{"compound": "AcNi2Ga3(110) surface", "space_group": "Cmcm", "method": "RPBE", "dissociative chemisorption energy of CH4 with fragments on neighbouring sites at the RPBE level [eV]": 0.44}
{"compound": "ScCuPb", "space_group": "P63mc", "system": "(10-12) surface", "method": "RPBE", "remark": "on the Cu side of (10−12), nearest to Cu", "dissociative chemisorption energy of CH4 with fragments on neighbouring sites at the RPBE level [eV]": -0.16}
{"compound": "NdNiC2", "space_group": "Amm2", "system": "(111) surface", "method": "RPBE", "dissociative chemisorption energy of CH4 with fragments on neighbouring sites at the RPBE level [eV]": 0.22}
{"compound": "La2Rh2In(201) surface", "space_group": "P4/mbm", "method": "RPBE", "dissociative chemisorption energy of CH4 with fragments on neighbouring sites at the RPBE level [eV]": 0.47}
{"compound": "Heusler Pd2HfAl", "space_group": "Fm-3m", "system": "(110) surface", "method": "RPBE", "dissociative chemisorption energy of CH4 with fragments on neighbouring sites at the RPBE level [eV]": -0.01}
{"compound": "MgPt2(210) surface", "space_group": "Pnma", "method": "RPBE", "dissociative chemisorption energy of CH4 with fragments on neighbouring sites at the RPBE level [eV]": 0.55}
{"compound": "Nd2NiRhC4", "space_group": "Pmm2", "system": "(100) surface", "method": "RPBE", "dissociative chemisorption energy of CH4 with fragments on neighbouring sites at the RPBE level [eV]": -0.74}